DFT results

Cd4S3Te (11-20) in #160, 8.5 Å thick film by MACE-MPA-0 (machine-learned potential) → surface energy σ 0.21 J/m^2
Mg6VFeO8 in #123, neutral antisite vanadium on the magnesium sublattice (site 3 of 3), 32-atom cell, chemical potentials of the pure elements by rMS-RPBEl (remark: doubtful: it includes the strain energy of another functional's geometry) → ΔE_f 1.72 eV
LaPd4Ge2 in #136 by DFT (r2SCAN) → electronic density of states near the Fermi level (within about 0.4 eV) 0.519 states/eV per atom
Ga3AlSb3As in #38 by DFT-LDA → calculated bandgap 0.00 eV
Ag2CuAl2 in R3m by SevenNet-l3i5 (machine-learned potential) → softest optical mode frequency at q = 0 (negative if unstable) 49.25 cm-1
MnPdAl2 (110) in #123, 8.0 Å thick film by TM → electronic density of states near the Fermi level (within about 0.2 eV) 0.483 states/eV per atom, spin polarization near the Fermi level -21.45 %, largest single-site spin moment (m_max) 3.107 Bohr magnetons
IrP2 in #14 by DFT (PBEsol) → calculated bandgap 0.73 eV [experimental value: optical gap 1.1 eV (298 K)]
Cd2HgS3 in #186, indium substituting for cadmium (site 2 of 2), 1-in-12 replacement by DFT (r2SCAN) → lattice parameter a 4.201 Å, c lattice constant 20.33 Å, average distance from the dopant site to its 4 nearest neighbors 2.517 Å, volume change per atom 1.091 %
Mg6TiO8 in #225 by MACE-MPA-0+D3(BJ) (machine-learned potential) → E_form -2.99 eV/atom
Sr2PtH6 (110) in #64, 5.1 Å thick film by hybrid DFT (HSE06) → conduction band minimum below the vacuum level 1.61 eV
Pd7GaAs2 (100) in #139, 3.9 Å thick film by DFT (r2SCAN) → work function φ 4.75 eV
GaAl3P3As in #8, neutral vacancy on the aluminum sublattice (next to 1 As and 3 P), 32-atom cell, chemical potentials of the pure elements by PBEsol+D3(BJ) (remark: doubtful: it includes the strain energy of another functional's geometry) → ΔE_f 5.06 eV
Sc4NS (010) in #12, 10.0 Å thick film by DFT (r2SCAN) → electronic density of states near the Fermi level (within about 0.2 eV) 0.913 states/eV per atom
CoNi3Cu2, (0001) film, about 12 Å thick, with Ru for the outermost Ni by DFT (r2SCAN) (remark: doubtful) → electronic density of states near the Fermi level (within about 0.2 eV) 0.825 states/eV per atom
Ba4SnS5 in #87 by ωB97X → calculated bandgap 6.63 eV
Rb3Mn2Br7 in I4/mmm by hybrid DFT (HSE06) (remark: not the ground state) → atomic volume 33.6 Å³/atom